Calculated properties

organosilicate glass (SiCOH) with two methyl groups to three Si (modelled as Si27C18O45H54), reaction Si-O + H2O → Si-OH + H-O of one molecule with one Si-O bond, at one 1.61 Å bond picked for a low transition state, with the attacked Si bonded to 4 O, and the leaving O to 2 Si at an angle of 133° to the bond by r2SCAN on r2SCAN+rVV10 geometries (remark: not checked against measurements; the glass is a bond-switching model) → ΔE(free molecule + empty glass → pre-reaction complex) -0.05 eV
hydrogenated a-SiC containing 42 atom % H (Si40C44H60 supercell), reaction Si-Si + HF → Si-F + H-Si of one molecule with one Si-Si bond, one representative bond, r = 2.4 Å, attacked atom Si (neighbors H ×1, C ×1, Si ×2), leaving atom Si (neighbors C ×3, Si ×1, angles to the bond 89°/111°/119°) by PBE0-D3(BJ) on r2SCAN+rVV10 geometries (remark: not checked against measurements; the glass is a bond-switching model) → ΔE(free molecule + empty glass → pre-reaction complex) -0.38 eV
non-crystalline SiO2, reaction Si-O + H2 → Si-H + H-O of one molecule with one Si-O bond, attack at the Si of one SiO4 unit, 1.62 Å bond taken as typical, leaving O shared by 2 Si with a bridging angle of 139° by rev-vdW-DF2 on r2SCAN+rVV10 geometries (remark: not checked against measurements; a learned potential made the glass) → ΔE(free molecule + empty glass → pre-reaction complex) 0.01 eV
non-crystalline SiCN hydrogenated to 39 at.% H (cell formula Si36N22C28H54), reaction Si-CH3 + CH3OH → Si-OCH3 + CH4 of one molecule with one Si-CH3 bond, a single typical 1.87 Å bond between the attacked Si (bound to 1 N, 3 C) and the leaving C (bound to 3 H, 1 Si, angles to the bond 111°, 111°, 112°) by r2SCAN+rVV10 (remark: not checked against measurements; the glass is a bond-switching model) → ΔE(free molecule + empty glass → pre-reaction complex) -0.62 eV
amorphous SiBCN (hydrogen content 8 at.%, cell composition Si28B24N54C8H10), reaction B-N + HF → B-F + H-N of one molecule with one B-N bond, at one 1.44 Å bond picked for a low transition state, with the attacked B bonded to 3 N, and the leaving N to 1 H, 1 B and 1 Si at angles of 116° and 118° to the bond by r2SCAN+rVV10 (remark: not checked against measurements; the glass is a bond-switching model; this glass's gap and easiest reactions may be those of defects) → ΔE(free molecule + empty glass → pre-reaction complex) -0.69 eV
phosphosilicate glass with one P to eight Si (modelled as Si32P4O74), reaction Si-O + H2O → Si-OH + H-O of one molecule with one Si-O bond, at one 1.62 Å bond picked for a low transition state, with the attacked Si bonded to 4 O, and the leaving O to 2 Si at an angle of 132° to the bond by r2SCAN+rVV10 (remark: not checked against measurements; the glass is a bond-switching model) → ΔE(free molecule + empty glass → pre-reaction complex) -0.63 eV